{"compound": "hexagonal B14Mo3Zr2", "space_group": "P-6m2, #187", "method": "r²SCAN", "E_f [eV per atom]": -0.50}
{"compound": "tetragonal cerium tetraboride", "space_group": "P4/mbm, #127", "system": "spin-restricted", "method": "r²SCAN", "modulus of rigidity [GPa]": 176, "Young's modulus (Y) [GPa]": 401}
{"compound": "MnPO4", "space_group": "C2/c", "method": "r²SCAN+U", "V/N [A^3/atom]": 11.0}
{"compound": "AgB6S3", "space_group": "R-3", "method": "PBE", "calculated energy gap [eV]": 0.26}
{"compound": "monoclinic ArCl3CsZn", "space_group": "Cc, #9", "method": "r²SCAN", "V/N [A^3/atom]": 31.5}
{"compound": "tetragonal Na2P2V", "space_group": "P-4m2, #115", "method": "r²SCAN", "mass per unit volume [g/cm^3]": 2.57, "formation energy ΔE_cp relative to the most competing phases [meV/atom]": 228, "atomisation energy per atom [eV per atom]": 3.15, "D(E_F) [per eV per atom]": 0.24}
{"compound": "Cs3AuSe", "space_group": "Pnma", "method": "PBE", "calculated smallest direct band-gap energy E_g,dir [eV]": 1.35}
{"compound": "Mn5FeC3", "space_group": "P21", "method": "r²SCAN", "largest site-resolved magnetic moment [μ_B]": 2.52, "μ_0M_s [T]": 1.92, "absolute spin polarisation at the Fermi level [%]": 26, "lowest energy among non-FM spin configurations, referenced to FM [meV per magnetic atom]": 43}
{"compound": "Ba3Sn3O8(OH)2", "space_group": "Pm", "method": "r²SCAN+rVV10", "V/N [A^3/atom]": 13.4}
{"compound": "CoFeVO5", "space_group": "P-1", "method": "a test of r²SCAN+U's magnetic order (no splitting calculated)", "average altermagnetic splitting ⟨ΔE⟩ from HSE06 [eV]": 0.000}
{"compound": "orthorhombic AgMn2Te4Tl", "space_group": "Imma, #74", "method": "r²SCAN+rVV10", "E_f [eV per atom]": -0.33}
{"compound": "tetragonal BiFO3Th", "space_group": "P4/nmm, #129", "method": "r²SCAN", "V/N [A^3/atom]": 14.8}